1. zabuyelite (Li2CO3) (C2/c), (001) surface, 5.6 Å film: DFT (PBE) ionization potential 5.99 eV
2. palladium monosilicide (PdSi) (P213, no. 198): DFT (r2SCAN) density of states within about 0.2 eV of the Fermi level 0.293 states/eV per atom
3. copper (Cu): DFT (r2SCAN) density of states within about 0.4 eV of the Fermi level 0.299 states/eV per atom
4. ordered Cd0.25Mg0.25Zn0.5O (Amm2, no. 38): GW (G₀W₀@PBE) calculated band gap 1.74 eV
5. orthorhombic barium chloride(010) surface, 9.3 Å thick film: DFT (PBEsol) mean distance to the nearest neighbour 3.013 Å, distance between the film's outermost nuclei 7.917 Å, shortest distance between two atoms 2.956 Å
6. CaAl2Si2 (P-3m1), (11-20) surface, 6.2 Å film: DFT (PBE) density of states within about 0.2 eV of the Fermi level 0.267 states/eV per atom
7. ordered LiZnP0.5As0.5(11-20) surface (R3m, no. 160), 8.3 Å thick film: PET-OMat-S (machine-learned potential) surface energy 0.49 J/m2
8. Ga5InAs6(010) surface (Cm, no. 8), 18.6 Å thick film: DFT (PBE) ionization potential 4.89 eV